Simulation summary

| Compound | Symmetry | Case | Method | Remark | Result |
|---|---|---|---|---|---|
| the reaction Ni(iPr-amd)2(g) + SiH2Cl2(g) → NiSi(s) + 2 CH3CH(CH3)NCHCH3(g) + 2 CH3CN(g) + C2H2(g) + 2 H2(g) + 2 HCl(g) | - | iPr-amd: N,N'-diisopropylacetamidinate | r²SCAN+rVV10//rev-vdW-DF2 | this method missed its lab check, putting depositions too far uphill | E_elec(products) − E_elec(reactants) 6.50 eV; thermodynamic driving force as ΔG of reaction at 200 °C, each gas at 1 bar 0.46 eV; thermodynamic driving force as ΔG of reaction at 300 °C, each gas at 1 bar -0.62 eV; thermodynamic driving force as ΔG of reaction at 400 °C, each gas at 1 bar -1.69 eV |
| one Mn adatom at the triangular-microfaceted B step of the Mg(0001) surface | - | - | transition-state theory on r²SCAN+rVV10 | this method missed its lab check on barriers; only a scale, as the barrier is under 3 kT | hopping rate per path along the step edge, at its foot, at 400 °C 1e+11 s⁻¹ |
| O vacancy near the Si(001)/SiO2 boundary (model no. 3) | - | 0.1 Å into the amorphous SiO2 from interface 1, total charge +1, reaction: Si-H-Si → Si-Si + H on a nearby anion | HSE06 + transition-state theory with a kT/h prefactor | one path at one site in one model; more than one step, with one saddle converged; not checked against measurements | log10(kf/s⁻¹) with zero-point energy correction at 125 °C -9.4; log10(kf/s⁻¹) with zero-point energy correction at 400 °C 0.0; base-10 logarithm of the reverse rate constant (s⁻¹) including zero-point energy at 125 °C 0.3; base-10 logarithm of the reverse rate constant (s⁻¹) including zero-point energy at 400 °C 5.7 |
| Pt(111)/m-HfO2(010)/Pt(111) MIM stack | - | O atom (bonded to 1 Si at 1.68 Å and 2 Hf at 2.06 to 2.17 Å; bonded to the added Si; 3.9 Å into the monoclinic HfO2(010) from the electrode's outer plane) at Si on Hf's site (3.2 Å into the monoclinic HfO2(010) from the electrode's outer plane) in a stack | PBEsol ΔSCF on r²SCAN geometries | atoms' shifts narrowly missed their lab check; one small model of the interface; atoms move off their sites | XPS binding-energy shift of O 1s from the same atom's defect-free value 0.95 eV; O 1s binding-energy shift excluding final-state screening, vs. the same atom with no defect 0.54 eV; ΔEB^final(O 1s), screening term only, vs. the same atom without the defect 0.41 eV |
| V diffusion in bulk hcp Ru | - | - | GGA-PBEsol | the same calculation in r2SCAN missed its lab check | energy penalty for substitutional occupancy by V relative to its most stable state there 0.00 eV; energy of the V–vacancy complex on Ru sites above the most stable V configuration there 3.03 eV |
| perovskite SrZrO3 with 2 Ta for Zr and 1 Sr vacancy in 8 formula units | - | lowest arrangement found, stress-free, space group P1, pseudocubic axes a ≤ b ≤ c | LDA | the same calculation in r2SCAN+rVV10 missed its lab check; the cell is polar, so this may be a frozen ferroelectric's response | soft-mode wavenumber along a 212 1/cm; b-axis soft-mode frequency 218 1/cm; soft-mode frequency ωs in the c direction 213 1/cm; relative contribution of the soft mode to the lattice dielectric constant along a 0.24; Δε_soft/ε_ion along b 0.12; relative weight of the soft mode in the phonon part of the permittivity (E ∥ c) 0.13 |
| glassy Ga2O3 | - | reaction Ga-O + HF → Ga-F + H-O of one molecule with one Ga-O bond, at one 1.84 Å bond picked for a low transition state, with the attacked Ga bonded to 4 O, and the leaving O to 3 Ga at angles of 94° and 118° to the bond, at the transition state | r²SCAN+rVV10 | a learned potential made the glass; the attacked bond doesn't fully break | partial charge of the attacked gallium from Bader analysis 1.96 e; net Bader charge on the departing O -1.29 e; Bader charge of the fluorine from the molecule -0.78 e; Bader charge of the transferred hydrogen 0.69 e |
| baddeleyite-type hafnium oxide | - | tungsten–hydrogen defect pair (W_Hf–H_i), charge -1, spin 1, about C1 symmetry, nucleus: W with 1 H at 1.64 Å and 7 O at 2.01 to 2.67 Å, part of the defect and with the most spin | HSE | transition-metal guests' couplings missed their lab check; much of the isotropic part may be the PAW potential's error; the PAW potential made test molecules' isotropic parts too large; the orbital term is left out, and may be large; the isotropic part lacks core polarization; in a test radical the isotropic part was over 25% off the all-electron value | ¹⁸³W isotropic hyperfine coupling constant -164 MHz |
| Cl at the (210)[001] Σ5 STGB of bcc W | - | substituting for W, 1.11 solute atoms per nm² | r²SCAN | - | smallest distance between an chlorine atom and any tungsten atom 2.44 Å; net atomic charge of the Cl solute from Bader analysis -0.90 e; change in grain boundary normal expansion with respect to the clean boundary -0.01 Å |
| cubic copper | Fm-3m | Zr-S complex formed by replacing two Cu atoms with one Zr and one S, 108-site supercell | r²SCAN | - | Zr–S distance in the lowest-energy configuration found 2.56 Å |
| amorphous 10:1:1 indium-gallium-zinc oxide | - | In atom (with a share of the trapped electrons; neighbours O at 2.15, 2.17 and 2.22 Å; nearest metal In at 2.98 Å; 1.74 Å from the defect) at an O vacancy holding one H (charge -1; as H on metal; the missing O was bonded to 4 In; nearest metals In at 1.7 Å, In at 1.9 Å, In at 2.6 Å, In at 2.6 Å and In at 4.0 Å) | HSE06 ΔSCF on r²SCAN geometries | not checked against measurements; a learned potential made the glass; it may ionize in a larger cell; metals trap two of the electrons, and in HSE06 such forms are almost never as stable as charge +1; without the cell's charged background, about 0.2 eV higher per unit of positive charge | indium 3d core-level binding energy minus its mean value in the film without defects -0.10 eV |
| (101)-oriented alpha-cristobalite SiO2 with 4.9 Q3 Si-OH surface sites per nm² | - | band of the bend of OH bonded to Si (mixed with the Si-O stretch of OH bonded to Si; the lower in wavenumber of 2 such; one mode per cell) at the reacting site after the step O-HfCl3* + H2O2 → O-HfCl2(OOH)* + HCl (earlier: HfCl4 binds at O-H and loses Cl as HCl), 1.6 nm² cell | r²SCAN+rVV10 | not checked against measurements; the product may have lower forms | IR intensity per cell with the field normal to the surface 81 km/mol |
| alpha-alumina | - | yttrium–zirconium defect pair (YAl–ZrAl), charge 0, spin 1/2, about C3 symmetry, nucleus: Al with 6 O at 1.84 to 2.01 Å, 3.52 Å from the atom with the most spin, mean of 3 alike | HSE | - | ²⁷Al quadrupolar coupling constant -4.54 MHz; quadrupole asymmetry parameter 0.61; Voronoi spin population of the atom 0.001 electrons; net p-electron spin within the atom's projector augmented-wave sphere 0.001 electrons |
| amorphous Y2O3 with one added Mo atom | - | charge +3, mean over cells | DD-PBE0 on r²SCAN geometries | not checked against measurements; a learned potential made the glass; a lower path may be missing; the glass settles at the lowest site, which raises the barrier | Em for migration 10 Å away from the lowest-energy site 4.64 eV |
| substitutional P on the Si site with added H near the Si3N4/Si(001) interface | - | 1.2 Å into the Si from interface 1 | HSE | one site in one model | net spin moment, q = 0 0.00 μB |
| β-ZrF4(100) bearing one additional ZrF4 unit | - | reaction Zr* + 4 F* + 3 Htfac(g) → ZrF(tfac)3(g) + 3 HF(g) (tfac = trifluoroacetylacetonate) at the added Zr atom (originally bonded to 6 F), 1.54 nm² cell | RPBE//r²SCAN+rVV10 | r2SCAN+rVV10 missed its lab check on which materials etch | overall ΔE per removed atom 0.82 eV |